Calculated properties

orthorhombic Li2GeO3 in No. 36, (100) surface, 9.6 Å film
functional: DFT-PBE
remark: doubtful: it includes the strain energy of another functional's geometry
surface energy: 0.54 J/m2

trigonal Cs4IrCuC4 (cesium iridium copper carbide) in No. 164
functional: DFT-PBE
remark: doubtful: it includes the strain energy of another functional's geometry
formation energy: 0.13 eV/atom

monoclinic GaIn2PAs2 in No. 8, (010) surface, 4.2 Å film
functional: DFT-PBEsol
mean distance to the nearest neighbour: 2.416 Å
distance between the film's outermost nuclei: 2.762 Å
shortest distance between two atoms: 2.326 Å

monoclinic Lu3AlO6 (lutetium aluminum oxide) in No. 8
functional: DFT-PBEsol
density: 8.126 g/cm³
mean distance to the nearest neighbour: 2.010 Å
lattice constant a: 11.70 Å
lattice constant b: 3.285 Å
lattice constant c: 7.146 Å
β of the conventional cell: 105.3 °